According to mBJ, In2GaAlO6 (Cm) (-1.2% biaxial strain in the (100) plane) (remark: doubtful) has a hole effective mass mh* harmonically averaged over directions of 2.078 mₑ.
According to DFT (LDA), SnPtS4 (P3m1) has a hole effective mass mh* harmonically averaged over directions of 1.061 mₑ.
At the DFT-PBE level, scandium niobate (P-4m2) shows a hole effective mass mh* harmonically averaged over directions of 1.273 mₑ.
At the revPBE level, Pb3MgNb2O9 (P-3m1) (remark: doubtful) shows a hole effective mass mh* harmonically averaged over directions of 0.523 mₑ.
At the DFT-PBEsol level, Ruddlesden-Popper Sr2ZrO4 (I4/mmm) (under uniaxial strain of -2.4% in the [001] direction) shows a hole effective mass mh* harmonically averaged over directions of 1.512 mₑ, a strain energy of 6.048 meV per atom and a uniaxial stress σ (positive in tension) of -5.290 GPa.
At the rev-vdW-DF2 level, Cs3RbLi2In2F12 (R3m) (remark: doubtful) shows a hole effective mass mh* harmonically averaged over directions of 5.630 mₑ.
According to PBE+D3(BJ), ordered Cd0.5Zn0.5Te (P3m1) has a hole effective mass mh* harmonically averaged over directions of 0.218 mₑ.
According to TASK, 1T-tin diselenide ([1-100], [0001] shear strain component = +3.6%) has a hole effective mass mh* harmonically averaged over directions of 0.967 mₑ.
According to SCAN, ordered ZnSe0.25S0.75 (P-43m) has a hole effective mass mh* harmonically averaged over directions of 0.361 mₑ.
According to vdW-DF-cx, MgZn5Se3Te3 (P3m1) ([11-20], [0001] shear strain component = +2.25%) (remark: doubtful: the differences between the cells may be largely numerical noise or rounding) has a hole effective mass mh* harmonically averaged over directions of 0.256 mₑ.
At the GLLB-SC level, GaP (R-3m) (at 12 GPa) shows a hole effective mass mh* harmonically averaged over directions of 0.271 mₑ. Experimentally, GaP (F-43m) at ambient pressure has a hole mass of 0.67 m_e (300 K).
At the DFT-PBE level, Sr3Ti2SnO9 (P4/mmm) (remark: doubtful) shows a hole effective mass mh* harmonically averaged over directions of 1.157 mₑ.